* orthorhombic TiMoPd<sub>6</sub> in Pmm2, neutral Pd vacancy defect (Vac<sub>Pd</sub>) (site 4 of 4), supercell of 32 atoms: r²SCAN average outward displacement of the defect's nearest neighbors -0.045 angstrom, largest host-atom relaxation distance 0.076 angstrom
* trigonal LaPdSn in P31m, neutral Pd vacancy defect (Vac<sub>Pd</sub>) (next to 3 La and 6 Sn), supercell of 27 atoms: r²SCAN average outward displacement of the defect's nearest neighbors -0.030 angstrom, largest host-atom relaxation distance 0.170 angstrom
* 2H-tungsten ditelluride in P6<sub>3</sub>/mmc, neutral W vacancy defect (Vac<sub>W</sub>), supercell of 24 atoms: r²SCAN+rVV10 average outward displacement of the defect's nearest neighbors -0.040 angstrom, largest host-atom relaxation distance 0.335 angstrom
* trigonal InAl<sub>5</sub>N<sub>5</sub>P in P3m1, neutral P-on-Al antisite defect (P<sub>Al</sub>) (site 5 of 5), supercell of 48 atoms: r²SCAN average outward displacement of the defect's nearest neighbors -0.190 angstrom, largest host-atom relaxation distance 0.455 angstrom
* tetragonal Nb<sub>2</sub>MoRu in P4/mmm, neutral Ru vacancy defect (Vac<sub>Ru</sub>), supercell of 32 atoms: r²SCAN average outward displacement of the defect's nearest neighbors -0.051 angstrom, largest host-atom relaxation distance 0.051 angstrom
* orthorhombic Zn<sub>3</sub>Ga<sub>2</sub>Si<sub>3</sub>N<sub>8</sub> in Cmm2, neutral Zn-on-Ga antisite defect (Zn<sub>Ga</sub>) (next to 2 N), supercell of 32 atoms: r²SCAN average outward displacement of the defect's nearest neighbors 0.047 angstrom, largest host-atom relaxation distance 0.063 angstrom
* rhombohedral Ti<sub>2</sub>Hf<sub>2</sub>MoC<sub>5</sub> in R-3m, neutral C vacancy defect (Vac<sub>C</sub>) (next to 3 Hf and 3 Mo), supercell of 40 atoms: r²SCAN average outward displacement of the defect's nearest neighbors 0.081 angstrom, largest host-atom relaxation distance 0.128 angstrom
* monoclinic ordered In<sub>0.2</sub>Al<sub>0.8</sub>As<sub>0.4</sub>Sb<sub>0.6</sub> in Cm, neutral Sb-on-As antisite defect (Sb<sub>As</sub>) (site 2 of 2), supercell of 30 atoms: GGA-PBEsol average outward displacement of the defect's nearest neighbors 0.148 angstrom, largest host-atom relaxation distance 0.154 angstrom